Simulation summary

* gaseous SbPhCl2⁻, doublet, anion of: dichloro(phenyl)antimony: ωB97X-D3(BJ) q_Hirshfeld(Sb) 0.21 e, Hirshfeld charge on the phenyl ligand -0.34 e, Hirshfeld charge q(Cl) per atom -0.43 e, Hirshfeld spin density on Sb 0.81, Hirshfeld spin population on the phenyl ligand 0.10, Hirshfeld spin density on each chlorine atom 0.05
* the gas-phase dissociative electron attachment e⁻ + nPrOH → CH3CH2CHOH⁻ + H, parent molecule: 1-propanol: B2GP-PLYP-D3(BJ)//ωB97X-D3(BJ) (remark: not checked against measurements) 0 K thermochemical limit for the reaction 4.13 eV
* SiI₂ on Si-terminated tetragonal WSi₂(112): optB88-vdW//rev-vdW-DF2 (remark: the same calculation in rev-vdW-DF2 missed its lab check on binding energies; a pose with a barely broken bond is lower; some starts fell apart, so it may be short-lived) harmonic free energy of adsorption at 10 Pa and 200 °C -1.05 eV, harmonic free energy of adsorption at 10 Pa and 300 °C -0.77 eV, harmonic free energy of adsorption at 10 Pa and 400 °C -0.50 eV
* gas-phase reaction SnMe3(OAc) → SnMe3 + OAc: a collision-limit estimate on ωB97M(2)//PBE0-D3(BJ) (remark: not checked against measurements) common logarithm of an upper bound on the high-pressure-limit rate constant in s⁻¹ at 200 °C -25.9, common logarithm of an upper bound on the high-pressure-limit rate constant in s⁻¹ at 300 °C -17.9, common logarithm of an upper bound on the high-pressure-limit rate constant in s⁻¹ at 400 °C -12.4
* nitrogen occupying one sulfur site in a single layer of 2H-WS₂ in vacuum with both in-plane lattice constants expanded by 2%: r2SCAN+rVV10 (remark: such values missed their lab check) transition level ε(1+/0) measured from the VBM -0.15 eV, transition level ε(1+/0) measured down from the CBM 1.62 eV, vacuum-referenced (+1/0) charge transition level -5.97 eV, transition level ε(0/1-) measured from the VBM 0.78 eV, transition level ε(0/1-) measured down from the CBM 0.69 eV, vacuum-referenced (0/-1) charge transition level -5.04 eV
* interstitial H in amorphous In-Ga-Zn oxide (In:Ga:Zn = 2:1:2), 161-atom sample no. 5: r2SCAN (remark: a learned potential made the glass; not checked against measurements) mean O-site energy relative to the most stable form identified, over all O sites, +1 charge state 1.05 eV, standard deviation of the energy over all O sites, charge +1 0.40 eV
* holes self-trapped as a peroxide in the +2 charge state in amorphous gallium zinc oxide (Ga:Zn atomic ratio 1:2), in the few-Å vicinity of a VBM O atom, initially threefold coordinated by Zn (1.86, 1.87, 1.87 Å): HSE06 (relaxed in HSE06) (remark: a learned potential made the glass; not checked against measurements, and a related check on crystals missed; one site in one model; the holes would rather be in the valence band) defect correlation energy U_eff 0.52 eV
* adatom of fluorine on the NiSi(111) surface terminated by a mixed nickel–silicon layer, axes b < a < c, 1.3 F atoms/nm², most stable site: rev-vdW-DF2 (remark: this method missed its lab check on pure metals) adsorption energy (F taken from gaseous HF minus ½ H2, negative if exothermic) -1.80 eV